First-principles data

compound, symmetry, system, observed, theory, remark, result
Pd2ScLa(110) surface, P4/mmm, 7.2 Å thick, -, r2SCAN meta-GGA, -, average nearest-neighbor distance 2.819 angstrom; film thickness measured between the outermost atomic centers 5.430 angstrom; shortest interatomic distance 2.682 angstrom
B4PAs2Sb(010) surface, Cm, 8.5 Å thick, -, HISS+SOC, -, computed electronic band gap 1.52 eV
Al2Nb3ZrC2, P3m1, "N substituting for C (NC) (next to 3 Nb and 3 Zr), 1 out of 8", -, r2SCAN meta-GGA, -, mean density of states in a window of roughly ±0.4 eV centred on EF 0.354 states/eV per atom
ordered Hf0.75Zr0.25N, P-6m2, -, -, SCAN, -, mean density of states in a window of roughly ±0.4 eV centred on EF 0.234 states/eV per atom
TaTi3Co12, Immm, -, -, PET-OMat-S (machine-learned potential), -, formation energy from the elements -0.19 eV/atom
Nb5Ba2O9, P4/mmm, "Hf substituting for Nb (HfNb) (4-fold site), Hf doping level: 10%", -, SCAN+rVV10, -, mean density of states in a window of roughly ±0.4 eV centred on EF 0.211 states/eV per atom
layered perovskite Nb2Sr2O7, Cmc21, -, band gap = 3.9 eV (layered perovskite), HSE06 hybrid DFT, -, computed electronic band gap 4.17 eV
Cd2GeSe4, I-42m, "(101) surface, 21.0 Å film", -, r2SCAN+rVV10, -, ionization potential 6.10 eV
GaAuCa2(110) surface, P4/mmm, 7.6 Å thick, -, HISS+SOC, -, computed electronic band gap 0.00 eV
Ca2CdAsBi(100) surface, Cmc21, 8.9 Å thick, -, vdW-DF3-opt1, doubtful: it includes the strain energy of another functional's geometry, surface energy γ 0.79 J/m2
GaCdZnLiSe4, I-4, -, -, DFT (PBEsol), -, computed electronic band gap 1.47 eV
SnSi5CGe5, Pmm2, "neutral C-on-Sn antisite (CSn), 48-atom supercell", -, HSE06 hybrid DFT, -, mean density of states in a window of roughly ±0.4 eV centred on EF 0.043 states/eV per atom
Al3RhTa2, P63/mmc, "Nb substituting for Ta (NbTa), 1 out of 12", -, r2SCAN meta-GGA, -, lattice parameter a 5.150 angstrom; c 7.953 angstrom; mean dopant-site bond length (CN = 16) 2.999 angstrom; relative change in volume per atom 0.112 %
Lu2Sr2BaO5Te, I4mm, -, -, HSE06 hybrid DFT, -, formation energy from the elements -3.02 eV/atom
ThSe2Cl2, C2/m, "S substituting for Cl, 1 in 12", -, r2SCAN+D4, -, total magnetic moment per cell 0.995 μ_B; highest spin magnetic moment among all atomic sites 0.090 μ_B
InAgMg14, P4/mmm, "neutral vacancy on the Mg sublattice (VMg) (site 2 of 5), 32-atom supercell", -, optPBE-vdW, -, mean density of states in a window of roughly ±0.4 eV centred on EF 0.444 states/eV per atom
GaRu2La2, C2/c, -, -, r2SCAN meta-GGA, -, calculated density 8.272 g/cm3; average nearest-neighbor distance 2.608 angstrom; lattice parameter a 10.11 angstrom; length of lattice vector b 5.906 angstrom; c 7.917 angstrom; β (conventional cell) 110.9 °
LaIrAs2, -, "(11-20) film, about 10 Å thick (on the ordered crystal's own axes)", -, r2SCAN meta-GGA, -, computed electronic band gap 0.00 eV
RhLi2K2O4, C2/m, -, -, BLYP, -, computed widest DOS gap near the Fermi level EF 1.102 eV; computed electronic gap between occupied and empty levels 0.022 eV
InGaAsSb, P4mm, -, -, r2SCAN meta-GGA, -, lattice parameter a 3.862 angstrom; c 6.969 angstrom; calculated density 6.090 g/cm3; average nearest-neighbor distance 2.657 angstrom; shortest interatomic distance 2.597 angstrom
Ti2Pt9Ge, P4/mmm, "neutral Ti vacancy, 24-atom cell", -, rev-vdW-DF2, -, mean density of states in a window of roughly ±0.4 eV centred on EF 0.552 states/eV per atom
Pt6Y2Si, R-3m, -, -, PET-MAD-S 1.6 (machine-learned potential), -, V/N 17.7 Å3/atom
HgCd3Mg2Te6, P-4m2, "In substituting for Mg (InMg), 1 out of 8", -, r2SCAN meta-GGA, doubtful, energy of substitution 1.85 eV
Nb14WZn, P4/mmm, "neutral H interstitial, 32-atom cell", -, HISS, -, mean density of states in a window of roughly ±0.4 eV centred on EF 0.793 states/eV per atom